Computed values

LiNdSe2 in R-3m was studied in r2SCAN+rVV10, where its mean atomic volume equals 24.5 Å³ per atom.

triclinic BaLa3Ru7IrB8 in P-1 was studied in r2SCAN meta-GGA, where its ΔH_f equals -0.55 eV atom⁻¹.

tetragonal Li2MnHfO4 in P41 was studied in r2SCAN+U, where its maximum local magnetic moment equals 4.18 μ_B, its saturation magnetic polarisation J_s equals 0.00 T and its energy of the lowest non-ferromagnetic order relative to the ferromagnetic state equals -30 meV per magnetic atom.

Within r2SCAN meta-GGA, cotunnite-type barium chloride is found to have a crystallographic density D_x of 3.89 g/cc, a formation energy ΔE_cp relative to the most competing phases of -2876 meV atom⁻¹ and a cohesive energy (E_coh) of 4.49 eV atom⁻¹. Measurements on it find a density of 3.92 g/cm³ (α, rhombic, 293 K) and a cohesive energy of 312 kcal/mol.